{"formula": "Ag2SnSiTe4", "sg": "Fmm2", "xc": "r2SCAN+rVV10", "silver phonon band centre [cm⁻¹]": 73, "tin phonon band centre [cm⁻¹]": 85, "silicon phonon band centre [cm⁻¹]": 311, "tellurium phonon band centre [cm⁻¹]": 102}
{"formula": "Magnéli phase V5O9", "xc": "r2SCAN+U", "vanadium phonon band centre [cm⁻¹]": 294, "oxygen phonon band centre [cm⁻¹]": 423}
{"formula": "InIrO4", "sg": "P21/c", "xc": "r²SCAN", "indium phonon band centre [cm⁻¹]": 168, "iridium phonon band centre [cm⁻¹]": 202, "oxygen phonon band centre [cm⁻¹]": 473}
{"formula": "BaCuO2", "sg": "Cmcm", "xc": "r²SCAN", "barium phonon band centre [cm⁻¹]": 94, "copper phonon band centre [cm⁻¹]": 220, "oxygen phonon band centre [cm⁻¹]": 347}
{"formula": "Sr2As", "sg": "I4/mmm", "xc": "r2SCAN+rVV10", "strontium phonon band centre [cm⁻¹]": 97, "arsenic phonon band centre [cm⁻¹]": 109}
{"formula": "AgMnSnS4", "sg": "Imma", "xc": "r²SCAN", "silver phonon band centre [cm⁻¹]": 83, "manganese phonon band centre [cm⁻¹]": 178, "tin phonon band centre [cm⁻¹]": 132, "sulfur phonon band centre [cm⁻¹]": 244}
{"formula": "CaPd2Si2", "sg": "I4/mmm", "xc": "r²SCAN", "calcium phonon band centre [cm⁻¹]": 174, "palladium phonon band centre [cm⁻¹]": 124, "silicon phonon band centre [cm⁻¹]": 280}
{"formula": "MgCdTe2", "sg": "Pm", "xc": "r2SCAN+rVV10", "magnesium phonon band centre [cm⁻¹]": 224, "cadmium phonon band centre [cm⁻¹]": 95, "tellurium phonon band centre [cm⁻¹]": 97}
{"formula": "thallous carbonate (Tl2CO3)", "sg": "C2/m", "xc": "r2SCAN+rVV10", "thallium phonon band centre [cm⁻¹]": 55, "carbon phonon band centre [cm⁻¹]": 962, "oxygen phonon band centre [cm⁻¹]": 448}
{"formula": "Ag2SnTe3", "sg": "Cmc21", "xc": "r2SCAN+rVV10", "silver phonon band centre [cm⁻¹]": 78, "tin phonon band centre [cm⁻¹]": 125, "tellurium phonon band centre [cm⁻¹]": 104}
{"formula": "Cs4ZrO4", "sg": "P21/c", "xc": "r2SCAN+rVV10", "cesium phonon band centre [cm⁻¹]": 67, "zirconium phonon band centre [cm⁻¹]": 234, "oxygen phonon band centre [cm⁻¹]": 315}
{"formula": "ZnMnF4", "sg": "P21/c", "xc": "r2SCAN+U", "zinc phonon band centre [cm⁻¹]": 188, "manganese phonon band centre [cm⁻¹]": 202, "fluorine phonon band centre [cm⁻¹]": 274}